First-principles data

Calculations on CaZrO3/La0.5Y0.5InO3 on La0.5Y0.5InO3(001) with a dielectric-dependent hybrid + SOC (remark: this method failed a lab check: barrier for electrons) yield a CBO (second layer − the first layer) of -0.703 eV.
Calculations on C2/m Ga2O3(100) on C2/c CaGa4O7(100) with r2SCAN+rVV10 with HSE06 band edges yield a VBO (film − the substrate) of -0.76 eV and a CBO (film − the substrate) of -1.08 eV.